First-principles data

| formula | symmetry | method | remark | ΔE_mix vs. Amm2 RbKAu2SeS and Amm2 RbNaAu2SeS [meV atom⁻¹] |
|---|---|---|---|---|
| Au4 K1 Na1 Rb2 S2 Se2 | Imm2 | r²SCAN | doubtful: the cell and its end members may not have kept one structure | 3.948 |